Calculated properties

r2SCAN run on amorphous oxide of In and Zn in the atomic ratio 2:1, O atom (of a hydroxyl; neighbours Zn at 1.96 Å (which has 4 O), In at 2.12 Å (6 O); H at 0.990 Å; 0.99 Å from the defect) at interstitial H (charge -1; as a hydroxyl; nearest metals In at 2.5 Å, Zn at 2.5 Å, In at 2.6 Å, In at 2.7 Å and In at 3.0 Å) (remark: such values missed their lab check; a learned potential made the glass; it may ionize in a larger cell; metals trap two of the electrons, and in HSE06 such forms are almost never as stable as charge +1; the sign means little, as η is near 1) finished: quadrupole coupling C_Q of ¹⁷O = -4.08 MHz, field-gradient asymmetry η = 0.94
RPBE//r2SCAN+rVV10 run on bare α-Al2O3(0001), reaction Ta(NtBu)(NEt2)3 → Ta(NtBu)(NEt2)2* + NEt2* (dissociative adsorption), 1.37 nm² cell (remark: r2SCAN+rVV10 missed its lab check on barriers) finished: activation barrier (from the adsorbed state) = 0.60 eV, transition-state energy (relative to the separated reactants) = 0.29 eV, reverse barrier = -0.01 eV
r2SCAN+rVV10 run on TiO2 with a rutile-type crystal structure, (111) film at 0% biaxial strain, space group P42/mnm, the ideal rutile cell's axes a ≤ b (remark: this method missed its lab check; r2SCAN+rVV10 missed a lab check of how strain shifts anatase's soft mode; undoped rutile TiO2 comes out much too soft) finished: soft-mode share of the ionic permittivity along a = 0.99, soft-mode share of the ionic permittivity along b = 0.99
r2SCAN+rVV10//rev-vdW-DF2 run on the reaction CH3CH2I* → C2H5* + I* on Ru(0001) precovered with 4.9 I per nm², 1.02 nm² cell (remark: the same calculation in rev-vdW-DF2 missed its lab check on clean surfaces' barriers; any barrier to entering the layer is left out; further bonds break past the saddle) finished: energy of the transition state relative to the gas-phase reactant = -0.55 eV